Computed values

[PBEsol on r2SCAN+rVV10 geometries] a free-standing (010) film of 6 cation layers cut from polar orthorhombic (Pca21) HfO2, polar axis c, with 4 H2O taken up on each face per 26 Å² cell (remark: the same calculation in r2SCAN+rVV10 missed its lab check; the bare film is only metastable): average adsorption energy E_ads per H2O molecule, referenced to the clean slab (negative if favourable) = -1.241 eV
[r2SCAN ΔSCF] amorphous oxide of In and Zn in the atomic ratio 5:1, In atom (with a share of the trapped electrons; neighbours O at 2.10, 2.17 and 2.24 Å; nearest metal In at 2.78 Å; 3.39 Å from the defect) at an O vacancy holding one H (charge -1; as H on metal; the missing O was bonded to 3 In; nearest metals In at 1.9 Å, In at 2.0 Å, In at 3.4 Å, In at 3.5 Å and Zn at 3.5 Å) (remark: not checked against measurements; a learned potential made the glass; it may ionize in a larger cell; metals trap two of the electrons, and in HSE06 such forms are almost never as stable as charge +1; without the cell's charged background, about 0.2 eV higher per unit of positive charge): In 3d chemical shift in binding energy, referenced to the average of all In sites in the defect-free film = -0.25 eV
[LAK on r2SCAN geometries] amorphous In-Ga-Zn oxide (In:Ga:Zn = 2:3:1), O atom (bonded to 2 In and 1 Ga at 1.93 to 2.12 Å), defect-free, quenched sample 6 (remark: such values missed their lab check; a learned potential made the glass): ¹⁷O C_Q = 3.04 MHz
[RPBE//rev-vdW-DF2] Mo((CH3)3CN)2Cl2 adsorbed on Mo(110) precovered with 11.4 O per nm², 1.75 nm² cell (remark: the same calculation in rev-vdW-DF2 missed its lab check on clean surfaces; the layer rearranges into a higher form than its reference, and a lower one may exist; it may split as it lands; the layer has a lower arrangement that the search missed): surface binding energy of the adsorbate, Eb (negative if bound) = 2.14 eV